Computed values

We ran r²SCAN+rVV10 on SnVO3F (No. 29) and found that its ρ is 5.80 g/cm3, its energy relative to competing phases is 48 meV atom⁻¹ and its cohesive energy (E_coh) is 5.41 eV per atom. We ran GGA-PBEsol on the (101) surface of Ba4TiTa3O12 (P4/mmm) and found that its surface energy γ is 1.48 J/m^2. When ReN (P63/mmc) is calculated with r²SCAN, the ρ is 15.74 g/cm3, the energy relative to competing phases is 59 meV atom⁻¹, the cohesive energy (E_coh) is 6.18 eV per atom and the DOS at the Fermi level is 0.28 per eV per atom. We ran r²SCAN on Ti7Ru5Os4Sb4 (R3m) and found that its ΔEf is -0.66 eV per atom. When Co3Si5 (No. 12) is calculated with r²SCAN, the ρ is 5.54 g/cm3, the energy relative to competing phases is 23 meV atom⁻¹, the cohesive energy (E_coh) is 5.09 eV per atom and the DOS at the Fermi level is 0.22 per eV per atom. When MnCu (No. 123) is calculated with the RPA on formation and cohesion (on r²SCAN's orbitals), the atomisation energy per atom within the random phase approximation (RPA) is 2.92 eV per atom. We ran GGA-PBEsol on WNi2B2 (C2/m) and found that its K0 is 292 GPa. We ran r²SCAN on AlCO2N (No. 15) and found that its magnetic moment is 0.00 Bohr magnetons per atom. We ran r²SCAN on Cu3VO4 (No. 15) and found that its mean atomic volume is 11.4 Å3/atom. When Bi2Sn2O5 (No. 166) is calculated with r²SCAN+rVV10, the ρ is 8.03 g/cm3, the energy relative to competing phases is 329 meV atom⁻¹, the cohesive energy (E_coh) is 4.15 eV per atom and the DOS at the Fermi level is 0.15 per eV per atom. We ran r²SCAN on HfVZn2 (P-4m2) and found that its magnetic moment is 0.20 Bohr magnetons per atom. When La2FeRhTe6 (No. 2) is calculated with r²SCAN+rVV10, the mean atomic volume is 28.4 Å3/atom. We ran r²SCAN+rVV10 on CaIn2Te4 (No. 125) and found that its ρ is 5.49 g/cm3, its energy relative to competing phases is 35 meV atom⁻¹ and its cohesive energy (E_coh) is 3.31 eV per atom. When Pd3Ge (No. 63) is calculated with r²SCAN, the mean atomic volume is 16.0 Å3/atom. When Ge3MoN4 (No. 5) is calculated with r²SCAN, the magnetic moment is 0.00 Bohr magnetons per atom. When Na4MgWO6(001) (No. 2) is calculated with r²SCAN+rVV10, the surface energy γ is 0.90 J/m^2. When ScInN2 (P-3m1) is calculated with r²SCAN, the ΔEf is -1.04 eV per atom. When CaMn2GeN4 (Cmcm) is calculated with r²SCAN, the ρ is 5.27 g/cm3, the energy relative to competing phases is 185 meV atom⁻¹ and the cohesive energy (E_coh) is 4.46 eV per atom. When YRhGaSb3 (Cmcm) is calculated with r²SCAN+rVV10, the mean atomic volume is 22.1 Å3/atom. When AlPO4 (No. 121) is calculated with DD-r²SCANH, the calculated electronic band gap is 9.43 eV. In experiments on AlPO4 (phase not stated), the optical gap is 8.1 eV. When V2SiSe5 (No. 2) is calculated with r²SCAN+rVV10, the largest atomic magnetic moment is 1.91 Bohr magnetons, the saturation magnetisation μ_0M_s is 0.27 T, the magnitude of the spin polarization at the Fermi level is 100 % and the lowest energy among non-FM spin configurations, referenced to FM is 14 meV per magnetic atom. We ran r²SCAN+DMFT at 600 K, paramagnetic on Li2NbV4Mo7N16 (No. 38) (double counting: following, bands: r2scan, kelvin: 600) and found that its Eg (DMFT, paramagnetic) is 0.0 eV and its maximum DMFT instantaneous local moment √⟨m_z²⟩ is 1.74 Bohr magnetons. When KCuS (No. 194) is calculated with r²SCAN+rVV10, the ρ is 3.54 g/cm3, the energy relative to competing phases is 14 meV atom⁻¹ and the cohesive energy (E_coh) is 3.55 eV per atom. We ran an optimally tuned hybrid (PBE-based) on Li5AsO (P21/m) and found that its optimally tuned short-range exact-exchange fraction is 33.7 % and its mean-square spread of the Wannier orbital chosen for optimal tuning is 3.08 Å². We ran r²SCAN+rVV10 on RhO(OH) (No. 160) and found that its magnetic moment is 0.00 Bohr magnetons per atom. We ran r²SCAN on LuScVFe3 (R3m) and found that its calculated electronic band gap is 0.00 eV. When Co2Pd5GaS2 (No. 139) is calculated with r²SCAN, the modulus of rigidity is 40 GPa and the Young's modulus of elasticity is 109 GPa. We ran r²SCAN+U on MnFeBO4 (No. 62) and found that its largest atomic magnetic moment is 4.15 Bohr magnetons, its saturation magnetisation μ_0M_s is 0.00 T and its lowest energy among non-FM spin configurations, referenced to FM is -107.3 meV per magnetic atom. When CaSn2 (No. 186) is calculated with r²SCAN+rVV10, the mean atomic volume is 30.4 Å3/atom. We ran r²SCAN on VMn2GeC (No. 63) and found that its ρ is 6.92 g/cm3, its cohesive energy (E_coh) is 4.75 eV per atom and its DOS at the Fermi level is 0.345 per eV per atom. When LiCuMg5NiO8 (No. 71) is calculated with r²SCAN+U, the K0 is 167 GPa. When TiGeF6 (No. 146) is calculated with HSE, the calculated electronic band gap is 5.03 eV.